DFT results

- ZnBeTe₂ (Pmn2₁), p-type transport: r²SCAN + SOC maximum PF/τ at 300 K with a Seebeck coefficient of at least 100 μV/K in magnitude 2.8 ×10¹⁰ W/(m K² s), maximum PF/τ at 600 K with a Seebeck coefficient of at least 100 μV/K in magnitude 12 ×10¹⁰ W/(m K² s)